Simulation summary

1. Mg2 Zn6 Zr1 (space group P6/mmm): vdW-DF ΔH$_f$ -0.2 eV atom⁻¹
2. MnPd2O6 (space group P-31m): rVV10 ΔH$_f$ -0.9 eV atom⁻¹
3. As1 Bi1 Fr4 Sb4 (space group Fmm2): HSE06 ΔH$_f$ -0.4 eV atom⁻¹
4. LaZn2HgSi (space group I4mm): PBEsol ΔH$_f$ -0.5 eV atom⁻¹
5. Al1 Co1 Ir1 Ti1 (space group F$\bar{4}$3m): SCAN ΔH$_f$ -1.1 eV atom⁻¹
6. Ge1 Sb2 Se4 (space group R$\bar{3}$m): rVV10 ΔH$_f$ -0.3 eV atom⁻¹
7. Cs4ZnSb2 (space group R-3m): r2SCAN+SOC ΔH$_f$ -0.6 eV atom⁻¹
8. Cu1 Mn1 Pd2 (space group Fm$\bar{3}$m): PBEsol ΔH$_f$ -0.2 eV atom⁻¹
9. S2 Se2 Te3 Zn7 (space group R3m): PET-OMat-S+D3(BJ) (machine-learned potential) ΔH$_f$ -0.6 eV atom⁻¹
10. C2 Cl1 F1 La2 P4 (space group Pm): LDA (remark: doubtful: it includes the strain energy of another functional's geometry) ΔH$_f$ -0.8 eV atom⁻¹
11. Br1 Cd1 N1 Sr1 (space group R$\bar{3}$m): r2SCAN ΔH$_f$ -0.9 eV atom⁻¹
12. Pb1 Pt2 Si1 Ti2 (space group R3m): PBEsol ΔH$_f$ -0.7 eV atom⁻¹